First-principles data

According to SevenNet-l3i5 (machine-learned potential), Au3Ag in P63/mmc has a ΔHf of 0.0 eV per atom.

At the SCAN+rVV10 level, MgSc2SnSi in Pmc21 (remark: doubtful: it includes the strain energy of another functional's geometry) shows a ΔHf of -0.6 eV per atom.

At the r²SCAN+SOC level, monoclinic La4Pd4ZnSn3 in Pm (remark: doubtful: it includes the strain energy of another functional's geometry) shows a ΔHf of -0.9 eV per atom.

At the SevenNet-l3i5 (machine-learned potential) level, tetragonal MnFe5Ni4 in P4mm shows a ΔHf of 0.0 eV per atom.

According to vdW-DF-cx, orthorhombic BiSbTe3 in Pmn21 (remark: doubtful: it includes the strain energy of another functional's geometry) has a ΔHf of -0.1 eV per atom.

At the LDA level, monoclinic Ta3Nb2VAs3P3 in C2 (remark: doubtful: it includes the strain energy of another functional's geometry) shows a ΔHf of -0.8 eV per atom.

According to vdW-DF2, trigonal PdNi5 in P-3m1 (remark: doubtful: it includes the strain energy of another functional's geometry) has a ΔHf of 0.1 eV per atom.

At the r²SCAN level, Ba4LaO5 in I4 shows a ΔHf of -2.8 eV per atom.

At the HSE06 level, Ag6Al in R-3 (remark: doubtful: it includes the strain energy of another functional's geometry) shows a ΔHf of 0.0 eV per atom.

At the MACE-MPA-0 (machine-learned potential) level, triclinic Cr5WOs2S8 in P1 shows a ΔHf of -0.3 eV per atom.

At the MS1 level, triclinic Ba4SrPbCa2Se6S2 in P1 (remark: doubtful: it includes the strain energy of another functional's geometry) shows a ΔHf of -2.0 eV per atom.

According to HSE06, BaSr2Sc2O6 in I4/mmm has a ΔHf of -3.2 eV per atom.

At the r²SCAN level, orthorhombic Cu5AuAg2In6Sn2 in Fmm2 shows a ΔHf of 0.0 eV per atom.

According to PBEsol, TaWC in P-3m1 has a ΔHf of -0.4 eV per atom.

According to HSE06, tetragonal Ta3NbMn2 in P4/mmm (remark: doubtful: it includes the strain energy of another functional's geometry) has a ΔHf of 0.3 eV per atom.

At the OFR2 level, orthorhombic MoRu3Al2 in Cmmm shows a ΔHf of -0.5 eV per atom.